DFT results

1. bare (110) face of NiAl, surface Al atom (bonded to 6 Ni and 4 Al, and to Cl of the adsorbate; level with the adsorbate-free surface's top heavy atom; one of 2 alike) beside reacted SiMe2Cl2 (split into C2H6ClSi (on Al and Ni) and Cl (on Al and Ni)), at a coverage of 1.08/nm²: r2SCAN ΔSCF on r2SCAN+rVV10 geometries (remark: its lab check passed, but had no case like this; other products may be lower) aluminum 2p3/2 core-electron binding energy shift (ΔCEBE) from the same level in the substrate 0.49 eV, Al 2p3/2 BE shift from the substrate line (initial-state part only) 0.58 eV, final-state relaxation term in BE(Al 2p3/2) − BE(substrate Al 2p3/2) -0.09 eV
2. hydroxylated α-Al2O3(0001), with 15.3 bridging OH per nm², Al atom (in C4H10AlO; bonded to O and C, and to 2 O of the surface) of the adsorbed product of the step O-H* + AlMe2(OiPr) → O-AlMe(OiPr)* + CH4, coverage 0.73 per nm²: HSE06 ΔSCF on r2SCAN+rVV10 geometries (remark: its lab check passed, but had no case like this; the product may have lower forms) aluminum 2p3/2 core-electron binding energy shift (ΔCEBE) from the same level in the substrate -0.08 eV
3. bare (110) face of RuAl, surface Al atom (bonded to 6 Ru and 3 Al, and to Cl of the adsorbate; level with the adsorbate-free surface's top heavy atom; one of 2 alike) beside reacted GaCl3 (split into ClGa (on Ru) and 2 × Cl (on Al and Ru)), at a coverage of 1.00/nm²: r2SCAN ΔSCF on r2SCAN+rVV10 geometries (remark: its lab check passed, but had no case like this; other products may be lower) aluminum 2p3/2 core-electron binding energy shift (ΔCEBE) from the same level in the substrate 0.66 eV, Al 2p3/2 BE shift from the substrate line (initial-state part only) 0.79 eV, final-state relaxation term in BE(Al 2p3/2) − BE(substrate Al 2p3/2) -0.13 eV
4. α-cristobalite SiO₂(101) with 4.9 Q³ silanols/nm², Al atom (bonded to 3 Cl, and to O of the surface) of intact adsorbed AlCl3, at a coverage of 0.61/nm²: r2SCAN ΔSCF on r2SCAN+rVV10 geometries (remark: not checked against measurements) Al 2p3/2 CLS relative to Al coordinated to 3 Cl in an isolated AlCl₃ molecule -1.58 eV, initial-state contribution to the Al 2p3/2 core-level shift relative to Al bonded to 3 Cl in gas-phase AlCl₃ -0.87 eV, screening contribution to the Al 2p3/2 binding energy shift with respect to Al bound to 3 Cl atoms in gaseous AlCl₃ -0.71 eV
5. bare (10-10) face of AlN, surface Al atom (bonded to 3 N, and to C of the adsorbate; 0.1 Å above the adsorbate-free surface's top heavy atom) beside reacted AlMe3 (split into C2H6Al (on Al and N) and CH3 (on Al)), at a coverage of 1.08/nm²: PBEsol ΔSCF on r2SCAN+rVV10 geometries (remark: its lab check passed, but had no case like this; other products may be lower) aluminum 2p3/2 core-electron binding energy shift (ΔCEBE) from the same level in the substrate -0.07 eV